Formula	System	Method	Remark	Result
amorphous-phase InGaZnO₄	Zn atom (neighbours O at 1.94, 1.98 and 2.08 Å; nearest metal In at 2.83 Å; 5.28 Å from the defect) with the most spin in its sphere at an O vacancy holding one H (charge 0; as H on metal; the missing O was bonded to 1 In and 3 Zn; nearest metals Zn at 1.7 Å, Zn at 1.9 Å, Zn at 2.6 Å, In at 2.7 Å and Ga at 3.2 Å)	LAK on r2SCAN geometries	a learned potential made the glass; this form is never the stable one in HSE06	net s spin on the atom (in its PAW sphere) 0.092 electrons; net p spin on the atom (in its PAW sphere) 0.071 electrons; net d spin on the atom (in its PAW sphere) 0.000 electrons
a-InGaZnO (In:Ga:Zn = 3:1:1)	O atom (neighbours In at 2.03 Å (which has 4 O), In at 2.08 Å (4 O), In at 2.16 Å (6 O); 3.47 Å from the defect) at an O vacancy (charge +1; the missing O was bonded to 3 In and 1 Ga; nearest metals Ga at 1.7 Å, In at 2.2 Å, In at 2.5 Å, In at 2.9 Å and In at 3.4 Å)	DFT-r2SCAN	a learned potential made the glass; this form is never the stable one in HSE06	net s spin on the atom (in its PAW sphere) 0.006 electrons; net p spin on the atom (in its PAW sphere) 0.062 electrons
amorphous-phase Ga₂O₃	O atom (neighbours Ga at 1.80 Å (which has 4 O), Ga at 1.85 Å (4 O); 2.67 Å from the defect) at an O vacancy (charge +1; the missing O was bonded to 3 Ga; nearest metals Ga at 1.5 Å, Ga at 1.8 Å, Ga at 2.3 Å, Ga at 3.2 Å and Ga at 3.3 Å)	DFT-r2SCAN	a learned potential made the glass; this form is never the stable one in HSE06	net s spin on the atom (in its PAW sphere) 0.005 electrons; net p spin on the atom (in its PAW sphere) 0.111 electrons
amorphous Ga-Zn oxide (Ga:Zn = 2:1)	H atom (neighbours Ga at 1.73 Å (which has 3 O), Zn at 1.83 Å (3 O), Ga at 2.13 Å (4 O); nearest O at 2.46 and 2.62 Å; H at 1.77 Å) at an O vacancy holding two H (charge +1; as two H on metals; the missing O was bonded to 2 Ga and 1 Zn; nearest metals Zn at 1.8 Å, Ga at 1.9 Å, Ga at 2.2 Å, Ga at 3.0 Å and Ga at 3.3 Å)	DFT-r2SCAN	a learned potential made the glass; the structure isn't a minimum in HSE06; this form is never the stable one in HSE06	net s spin on the atom (in its PAW sphere) 0.118 electrons